Simulation summary

Calculations on tetragonal tungsten bronze Ba$_{3}$O$_{15}$Ta$_{5}$ with DFT-r2SCAN yield a formation energy of -3.27 eV per atom. With DFT-r2SCAN, we obtain for As$_{3}$Ge in R-3m, rhombohedral a formation energy of 0.00 eV per atom.